Crystal & Space group & Theory & Theoretical bandgap energy [eV] \\
\hline
ordered Mg$_{0.5}$Cd$_{0.5}$Te & P$\bar{4}$m2 & r2SCAN & 2.00 \\